Computed values

We ran mBEEF on Ga$_{5}$NiMoTi (space group Pmm2) and found that its density of states within about 0.2 eV of the Fermi level is 0.622 states/eV per atom.